Simulation summary

At the r2SCAN+rVV10 level, the reaction HfI4 → HfI3* + I* on clean Pt(111) (1.07 nm² cell) (remark: this method missed its lab check on barriers; its electronic state is in doubt) shows a surface reaction barrier starting from the adsorbed state of 0.11 eV and an apparent barrier (transition state vs. separated reactants) of -4.28 eV.
At the r2SCAN+rVV10 level, EtOH adsorbed on bare RuO2(110) (coverage 0.85 per nm², intact) (remark: the slab's magnetism is unchecked; the slab's magnetism is probably much exaggerated) shows a minimum O-Ru distance between adsorbate O and surface Ru of 2.14 Å, a H-bond distance (shortest), adsorbate O-H donor, H···O acceptor of 1.87 Å, a largest-magnitude change in O-H bond length on adsorption (signed) of 0.028 Å, a largest-magnitude change in C-O bond length on adsorption (signed) of 0.024 Å and a largest-magnitude change in C-H bond length on adsorption (signed) of 0.018 Å.
According to r2SCAN, an extra Ru atom in amorphous Y2Si2O7 (charge -1, Fermi level at mid-gap, mean over cells' lowest sites) (remark: not checked against measurements; a learned potential made the glass) has a solution energy referenced to bulk Ru of 4.65 eV and a dissolution energy with respect to a free Ru atom of -1.62 eV.
According to RPBE + harmonic transition-state theory on rescaled r2SCAN geometries and vibrations, S migration by the interstitial mechanism in RuSi [Pm-3m] (under 1 bar of S2, as if the solution stayed dilute and no compound formed) (remark: not checked against measurements; the small cell strains the interstitial, raising its energy; the small cell strains the saddle, raising its energy) has a common logarithm of the permeability coefficient in atoms per metre per second at 100 °C of -74.6, a common logarithm of the permeability coefficient in atoms per metre per second at 400 °C of -33.6 and a common logarithm of the permeability coefficient in atoms per metre per second at 800 °C of -14.5.
According to G0W0@r2SCAN + r2SCAN relaxation energies, Se on O's site in α-quartz SiO2 [P3221] (remark: the host's gap may be too narrow; the carriers probably lie mostly on the host's atoms; not converged with the cell's size; not checked against measurements) has an ε(0/+) − E$_v$ of 3.21 eV.
At the HSE06 level, an O atom (bonded to 3 Al at 1.75 to 1.87 Å; 1.9 Å into the amorphous Al2O3 from the interface) in a stack of Al2O3 on Ga-terminated GaAs(001) (remark: one small model of the interface) shows a q$_{IAO}$(O) in the ground state of -0.90 e.
At the a collision-limit estimate on ωB97M-V//PBE0-D3(BJ) level, the gas-phase reaction AlCl2(NCO) → AlCl2 + NCO (remark: not checked against measurements) shows a log10 of the upper-bound first-order rate constant (s⁻¹) in the high-pressure limit at 200 °C of -37.3, a log10 of the upper-bound first-order rate constant (s⁻¹) in the high-pressure limit at 300 °C of -27.5 and a log10 of the upper-bound first-order rate constant (s⁻¹) in the high-pressure limit at 400 °C of -20.7.
According to transition-state theory on RPBE with r2SCAN+rVV10's prefactor, Au/Au(111), single adatom at a B-type step (remark: the same calculation in r2SCAN+rVV10 missed its lab check on barriers) has a hopping rate per path along the step edge, at its foot, at 25 °C of 6.7e+07 s⁻¹, a hopping rate per path along the step edge, at its foot, at 100 °C of 5e+08 s⁻¹, a hopping rate per path along the step edge, at its foot, at 250 °C of 5e+09 s⁻¹ and a hopping rate per path along the step edge, at its foot, at 400 °C of 1.8e+10 s⁻¹.